Computed values

At the r2SCAN with HSE06's shift level, amorphous gallium tin zinc oxide (Ga₀.₇₂Sn₀.₁₈Zn₀.₁O₁.₅₄) (remark: a learned potential made the glass) shows a n at 633 nm of 1.941.
At the r2SCAN+rVV10 level, amorphous Sb53Ge10Ga7Se30 (remark: a learned potential made the glass) shows a mass per unit volume of 5.601 g/cm^3, a Young's modulus of 30.3 GPa, a mean coordination number of 3.05, a bond length averaged over all bonds of 2.706 Å and a formation energy relative to the pure elements of -0.0766 eV atom⁻¹.